Computed values

According to SevenNet-l3i5 (machine-learned potential), NiFe3Co4 (P-6m2, hexagonal) (remark: doubtful: the cell and its end members may not have kept one structure) has an enthalpy of mixing ΔH_mix from the P-6m2 end members CoNi and CoFe of 21.38 meV atom⁻¹.